Calculated properties

Crystal & Case & Method & Remark & Result \\
\hline
transition state of the gas-phase reaction MoCp2 + SiF(OH)(OSiH3)2 → MoH(OSiF(OSiH3)2)Cp2 & singlet path; second reactant: a molecular model of a silanol beside a fluoride; surface modeled: silica & ωB97X-D3(BJ) & - & imaginary frequency magnitude 1227 1/cm; q$_{Hirshfeld}$ (first reactant fragment) 0.19 e \\
amorphous In-Ga-Zn oxide (In:Ga:Zn = 3:1:1) & Zn atom (bonded to 4 O; 3.75 Å from the defect) at interstitial H (charge -1; as H on metal; nearest metals In at 1.8 Å, In at 2.0 Å, Ga at 3.2 Å, Zn at 3.3 Å and Ga at 3.5 Å) & r²SCAN & not checked against measurements; a learned potential made the glass; usually not the lowest form at this charge; without the cell's charged background, about 0.2 eV higher per unit of positive charge; with the core hole its sign may differ & ΔE$_B$(Zn 1s, initial state) with respect to the pristine-film Zn average 0.19 eV; defect-induced initial-state shift in the Zn 1s binding energy of the same atom -0.14 eV \\
gaseous RhMeF2 & name: difluoro(methyl)rhodium & binary-encounter-Bethe (BEB) theory on G0W0 levels//ωB97X-D3(BJ) & not checked against measurements & peak total electron-impact ionisation cross-section 11.0 Å²; electron energy at which the ionization cross section peaks 93 eV \\
TS of Sn–O bond cleavage by OH⁻ in water, for the Sn(OH)$_3$–OSn(OH)$_3$ cluster model of SnO$_2$ & 3 further explicit waters, etchant at 1 mol/L, hydrolysis; at this point: Sn-O breaks & B3LYP-D4/C-PCM & - & imaginary frequency magnitude 44 1/cm \\
amorphous HfO2 with 6.7 OH per nm² & recoil ejection of O from the surface, kick along the outward normal to the O atom, which has 3 O-Hf bonds to the surface and lies 3.17 Å below the highest atom, 1.19 nm² cell at 0 K, one trajectory after a recoil of 12.65 eV & r²SCAN molecular dynamics & a learned potential made the glass & E$_⊥$(O) at t = 4.44 fs 11.32 eV; E$_⊥$(O) at t = 9.31 fs 8.52 eV; E$_⊥$(O) at t = 14.03 fs 6.19 eV; E$_⊥$(O) at t = 20.72 fs 4.46 eV; E$_⊥$(O) at t = 28.37 fs 3.52 eV; E$_⊥$(O) at t = 35.28 fs 3.11 eV \\
SiClI(ads) → SiCl(ads) + I(ads) on Si-terminated Mo$_5$Si$_3$(110) & - & harmonic transition-state theory on RPBE//rev-vdW-DF2 & - & log10 k$_{fwd}$ (s⁻¹) at 200 °C 8.8; log10 k$_{fwd}$ (s⁻¹) at 300 °C 9.5; log10 k$_{fwd}$ (s⁻¹) at 400 °C 9.9; log10 of the reverse rate coefficient in s⁻¹ per surface site at 300 °C, for unit coverages of the reacting species 4.7 \\
near-interfacial V_O in an amorphous HfO$_2$/Al$_2$O$_3$ bilayer, both layers amorphous & z = 3.0 Å into a-HfO$_2$ (z = 0 at interface 1), bonding neighbors: 3 Hf & HSE & one site in one model; a metastable level; not converged with the cell's size; a lower structure may be missing; this method missed its lab check & (+2/+1) charge transition level above the VBM of amorphous HfO$_2$ 4.18 eV; E$_C$ − E$_t$ (+2/+1, a-HfO$_2$) 1.38 eV; (+2/+1) charge transition level above the VBM of amorphous Al$_2$O$_3$ 4.34 eV; E$_C$ − E$_t$ (+2/+1, a-Al$_2$O$_3$) 1.10 eV \\
Ge & Pt on a lattice site, lowest-energy configuration for each charge state & HSE & - & hydrostatic strain-induced shift in formation energy for charge state q = +1 at ΔV/V = -1.5%, with E$_F$ at the valence band maximum -6 meV; hydrostatic strain-induced shift in formation energy for charge state q = +1 at ΔV/V = +1.5%, with E$_F$ at the valence band maximum 6 meV; formation enthalpy change of the defect in charge state +1 with uniaxial loading along [110] to +1% strain, preferred orientation, Fermi energy at the valence-band edge -14 meV \\